First-principles data

crystal & space group & case & functional & mean distance to the nearest neighbour [Å] & distance between the film's outermost nuclei [Å] & shortest distance between two atoms [Å] \\
\hline
monoclinic Hf$_2$TiC$_2$ & C2/m, monoclinic & (010) surface plane, 9.2 Å film & DFT-r2SCAN & 2.156 & 7.021 & 2.077 \\